DFT results

Al-site Ge neighboring Al-site Zr in wurtzite aluminium nitride (P63mc, no. 186) (charge -1, spin 1/2, about Cs symmetry, nucleus: Al with 4 N at 1.85 to 1.90 Å, 3.34 Å from the atom with the most spin, mean of 2 alike) was studied in DD-PBE0 on HSE06 geometries, where its ²⁷Al nuclear quadrupole coupling constant (NQCC) equals -2.37 MHz and its integrated spin magnetization in the atom's Voronoi volume equals 0.007 electrons.

Within r2SCAN on HSE06 geometries, a Ta interstitial in α-aluminum(III) oxide (charge +2, spin 1/2, about Ci symmetry, nucleus: Al with 6 O at 1.80 to 2.00 Å, 2.91 Å from the atom with the most spin, mean of 2 alike) (remark: this charge is never the stable one; the sign means little, as η is near 1) is found to have a ²⁷Al nuclear quadrupole coupling constant (NQCC) of 3.08 MHz.